crystal, symmetry, theory, electronic density of states near the Fermi level (within about 0.4 eV) [states/eV per atom]
Si4C, "I-4m2, #119", optB88-vdW, 0.086